Simulation summary

LDA run on O1-NiO₂ in #164 (remark: doubtful: it relaxed to a cell whose proportions differ from the given one's by over 8%) finished: theoretical smallest direct gap = 0.980 eV
ωB97X run on Rb₅CuSbAs in #160, same cell size and shape as Cs₅CuSbAs finished: theoretical smallest direct gap = 4.511 eV
HSE run on ordered Cd₀.₄Mg₀.₆S₀.₆Se₀.₄ in #44 finished: theoretical smallest direct gap = 2.803 eV, hole mass (harmonic mean over directions) = 0.547 m_e
HSE run on ordered Mg₀.₇₅Cd₀.₂₅O in #44, same cell size and shape as Mg₃ZnO₄ finished: theoretical smallest direct gap = 3.969 eV